First-principles data

When FrAl5S8 in C2/m is calculated with DFT-HSE06, the theoretical direct gap E_g^dir is 3.34 eV, the theoretical E_g^SOC is 2.84 eV and the theoretical min. direct gap (incl. SOC) is 3.34 eV.